Simulation summary

Within r2SCAN+rVV10, SiH2(NHtBu)2 adsorbed on α-cristobalite SiO2(101) with 4.9 single silanols per nm² (coverage 0.61 per nm², intact) is found to have an E_def(surface) of 0.27 eV, a deformation energy of the adsorbate of 0.24 eV, an interaction term of the adsorption energy, with adsorbate and surface in their deformed geometries of -1.64 eV and an adsorption energy contribution from nonlocal vdW correlation of -0.49 eV.